Formula	System	Method	Electronic DOS in a window of about ±0.4 eV centered on the Fermi energy [states/eV per atom]
Ti₂ZnN MAX phase	Ti-site Pb, 1/16 substitution	PBEsol	0.503